second transition state in the aqueous oxidation of the Si-Si bond of Si(OH)3-SiH3 (a cluster model of silicon) by HO2⁻, 6 further explicit waters, etchant at 1 mol/L, multistep oxidation; at this point: Si-O forms, Si-Si breaks, O-O breaks and H transfer by B3LYP-D4/C-PCM -> Si-Si distance (bond to the leaving group) 2.462 Å, magnitude of the imaginary frequency 475 cm-1
reactant complex of the gas-phase oxidative addition MoCp(CO)(NO) + Si2H6 → Mo(SiH3)2Cp(CO)(NO), spin-zero state by ωB97X-D3(BJ) -> Si-Si distance (bond that the reaction breaks) 2.33 Å, Si-Si Mayer bond order (bond that the reaction breaks) 0.93, Mo-Si distance (shorter bond that the reaction forms) 2.50 Å, Mo-Si Mayer bond order (shorter bond that the reaction forms) 0.73, Mo-Si distance (longer bond that the reaction forms) 3.81 Å, Mo-Si Mayer bond order (longer bond that the reaction forms) 0.02
first transition state in the aqueous oxidation of the Si-Si bond of Si(SiH3)2(OH)-SiH3 (a cluster model of silicon) by peracetic acid with HF, 3 further explicit waters, etchant at 1 mol/L, its parts already together, multistep oxidation; at this point: Si-O forms and H transfer by B3LYP-D4/C-PCM -> Si-Si distance (bond to the leaving group) 2.360 Å, magnitude of the imaginary frequency 74 cm-1, Si-O distance (forming bond) 2.040 Å, angle between the forming bond and the bond to the leaving group 83 degrees
the gas-phase silylation SiH2Cl2 + SiH4 → SiH3SiHCl2 + H2 by ωB97X-D3(BJ) -> Si-Si distance (new bond in the first product) 2.32 Å, Si-Si Mayer bond order (new bond in the first product) 0.93, Hirshfeld charge on the Si at the reaction site in the first product 0.26 e, H-H distance (new bond in the second product) 0.76 Å, H-H Mayer bond order (new bond in the second product) 1.00
intermediate in the aqueous oxidation of the Si-Si bond of Si(SiH3)2F-SiH3 (a cluster model of silicon) by peracetic acid, 3 further explicit waters, etchant at 1 mol/L, multistep oxidation; at this point: adduct by B3LYP-D4/C-PCM -> Si-Si distance (bond to the leaving group) 2.364 Å, Si-O distance (new bond) 1.958 Å, angle between the new bond and the bond to the leaving group 82 degrees
second transition state in the aqueous cleavage of the Si-Si bond of SiH2(SiH3)-SiH3 (a cluster model of silicon) by water (helped by ethylenediamine), 3 further explicit waters, etchant at 1 mol/L, associative path; at this point: Si-Si breaks by B3LYP-D4/C-PCM -> Si-Si distance (bond to the leaving group) 2.859 Å, magnitude of the imaginary frequency 56 cm-1
first transition state in the aqueous cleavage of the Si-Si bond of SiH2(OH)-SiH2CH3 (a cluster model of carbon-doped silicon) by HF2⁻, 3 further explicit waters, etchant at 1 mol/L, associative path; at this point: Si-F forms by B3LYP-D4/C-PCM -> Si-Si distance (bond to the leaving group) 2.340 Å, magnitude of the imaginary frequency 54 cm-1, Si-F distance (forming bond) 2.443 Å, angle between the forming bond and the bond to the leaving group 77 degrees
first transition state in the aqueous oxidation of the Si-Si bond of SiF3-SiH3 (a cluster model of silicon) by peracetic acid, 3 further explicit waters, etchant at 1 mol/L, multistep oxidation; at this point: Si-O forms and H transfer by B3LYP-D4/C-PCM -> Si-Si distance (bond to the leaving group) 2.340 Å, magnitude of the imaginary frequency 183 cm-1, Si-O distance (forming bond) 2.110 Å, angle between the forming bond and the bond to the leaving group 88 degrees
intermediate in the aqueous oxidation of the Si-Si bond of Si(OSiH3)(SiH3)(OH)-SiH3 (a cluster model of silicon with oxygen) by HO2⁻, 3 further explicit waters, etchant at 1 mol/L, multistep oxidation; at this point: adduct by B3LYP-D4/C-PCM -> Si-Si distance (bond to the leaving group) 2.359 Å
first transition state in the aqueous cleavage of the Si-Si bond of Si(OH)-Si at a corner of a ten-atom cage cut from silicon and capped with H, as on a (111) face (a cluster model of silicon) by F⁻, 3 further explicit waters, etchant at 1 mol/L, associative path; at this point: Si-F forms by B3LYP-D4/C-PCM -> Si-Si distance (bond to the leaving group) 2.352 Å, magnitude of the imaginary frequency 121 cm-1, Si-F distance (forming bond) 2.147 Å, angle between the forming bond and the bond to the leaving group 86 degrees
reactant complex of the gas-phase oxidative addition Ru(tmm)(CO)2 + Si2H6 → Ru(SiH3)2(tmm)(CO)2, singlet; tmm: trimethylenemethane by ωB97X-D3(BJ) -> Si-Si distance (bond that the reaction breaks) 2.32 Å, Si-Si Mayer bond order (bond that the reaction breaks) 0.94, Ru-Si distance (shorter bond that the reaction forms) 2.50 Å, Ru-Si Mayer bond order (shorter bond that the reaction forms) 0.54, Ru-Si distance (longer bond that the reaction forms) 3.87 Å, Ru-Si Mayer bond order (longer bond that the reaction forms) 0.02
second transition state in the aqueous cleavage of the Si-Si bond of Si(OH)3-SiH3 (a cluster model of silicon) by OH⁻ with N(CH3)4⁺, 3 further explicit waters, etchant at 1 mol/L, its parts already together, associative path; at this point: Si-Si breaks by B3LYP-D4/C-PCM -> Si-Si distance (bond to the leaving group) 2.950 Å, magnitude of the imaginary frequency 152 cm-1
aqueous-phase SiH<sub>2</sub>(OH)-Si(GeH<sub>3</sub>)<sub>3</sub>, starting species, no attack yet on the dash-marked bond by B3LYP-D4/C-PCM -> Si-Si distance (bond to the leaving group) 2.341 Å
intermediate in the aqueous oxidation of the Si-Si bond of Si(AsH2)(SiH3)(OH)-SiH3 (a cluster model of silicon with arsenic) by H2O2, 3 further explicit waters, etchant at 1 mol/L, multistep oxidation; at this point: adduct by B3LYP-D4/C-PCM -> Si-Si distance (bond to the leaving group) 2.359 Å
first transition state in the aqueous oxidation of the Si-Si bond of Si(SiH3)(OH)2-SiH3 (a cluster model of silicon) by H2O2 with HF, 3 further explicit waters, etchant at 1 mol/L, its parts already together, multistep oxidation; at this point: Si-O forms and H transfer by B3LYP-D4/C-PCM -> Si-Si distance (bond to the leaving group) 2.364 Å, magnitude of the imaginary frequency 150 cm-1, Si-O distance (forming bond) 2.121 Å, angle between the forming bond and the bond to the leaving group 83 degrees
fourth transition state in the aqueous cleavage of the Si-Si bond of SiF-Si across the dimer of a nine-atom cage cut from Si(100) and capped with H (a cluster model of silicon) by F⁻, 3 further explicit waters, etchant at 1 mol/L, associative path; at this point: H transfer by B3LYP-D4/C-PCM -> Si-Si distance (bond to the leaving group) 4.194 Å, magnitude of the imaginary frequency 993 cm-1
intermediate in the aqueous oxidation of the Si-Si bond of SiH(SiH3)2-SiH3 (a cluster model of silicon) by H2O2 with F⁻, 3 further explicit waters, etchant at 1 mol/L, its parts already together, multistep oxidation; at this point: with the bond whole by B3LYP-D4/C-PCM -> Si-Si distance (bond to the leaving group) 2.370 Å
the intermediate in the aqueous cleavage of the Si-Si bond of Si(SiH3)F2-SiH3 (a cluster model of silicon) by water (helped by H3PO4), 3 further explicit waters, etchant at 1 mol/L, associative path; at this point: adduct by B3LYP-D4/C-PCM -> Si-Si distance (bond to the leaving group) 2.352 Å, Si-O distance (new bond) 1.707 Å, angle between the new bond and the bond to the leaving group 118 degrees
the gas-phase oxidative addition Ru(chd)(CO)2 + Si2H6 → Ru(SiH3)2(chd)(CO)2, chd: 1,3-cyclohexadiene by ωB97X-D3(BJ) (remark: the path may end in a higher isomer of the product) -> Si-Si distance (broken bond, in the product) 4.69 Å, Si-Si Mayer bond order (broken bond, in the product) 0.00, Ru-Si distance (shorter new bond in the product) 2.42 Å, Ru-Si Mayer bond order (shorter new bond in the product) 0.78, Ru-Si distance (longer new bond in the product) 2.43 Å, Ru-Si Mayer bond order (longer new bond in the product) 0.75
intermediate in the aqueous cleavage of the Si-Si bond of Si(SiH3)F2-SiH3 (a cluster model of silicon) by OH⁻ with N(CH3)4⁺, 3 further explicit waters, etchant at 1 mol/L, its parts already together, associative path; at this point: adduct by B3LYP-D4/C-PCM -> Si-Si distance (bond to the leaving group) 2.363 Å, Si-O distance (new bond) 1.674 Å, angle between the new bond and the bond to the leaving group 121 degrees
aqueous-phase SiH<sub>2</sub>(OH)-Si(OH)<sub>3</sub>, starting species, no attack yet on the dash-marked bond by B3LYP-D4/C-PCM -> Si-Si distance (bond to the leaving group) 2.342 Å
the second transition state in the aqueous cleavage of the Si-Si bond of SiH2(OH)-Si(SiH3)2GeH3 (a cluster model of SiGe) by water, 3 further explicit waters, in pure water, direct path with no adduct; at this point: H transfer by B3LYP-D4/C-PCM -> Si-Si distance (bond to the leaving group) 4.221 Å, magnitude of the imaginary frequency 917 cm-1
first transition state in the aqueous oxidation of the Si-Si bond of SiH2(OH)-Si(GeH3)3 (a cluster model of SiGe) by peracetic acid, 3 further explicit waters, etchant at 1 mol/L, multistep oxidation; at this point: Si-O forms and 2 H transfers by B3LYP-D4/C-PCM -> Si-Si distance (bond to the leaving group) 2.381 Å, magnitude of the imaginary frequency 536 cm-1, Si-O distance (forming bond) 1.965 Å, angle between the forming bond and the bond to the leaving group 92 degrees
intermediate in the aqueous cleavage of the Si-Si bond of SiH2(OH)-SiH3 (a cluster model of silicon) by water, 3 further explicit waters, in pure water, direct path with no adduct; at this point: with the bond broken and a new group on the center by B3LYP-D4/C-PCM -> Si-Si distance (bond to the leaving group) 4.191 Å